First-principles data

a single Cu adatom at a B step (with a triangular microfacet) of fcc Co(111) | r2SCAN+rVV10 | energy at the step's foot relative to the terrace: -0.515 eV